Computed values

MgBr2·6H2O [C2/m]
functional: r2SCAN+rVV10
mean Bader basin volume V_Bader of Mg: 4.6 Å3
mean Bader basin volume V_Bader of O: 18.8 Å3
mean Bader basin volume V_Bader of H: 2.3 Å3
mean Bader basin volume V_Bader of Br: 37.8 Å3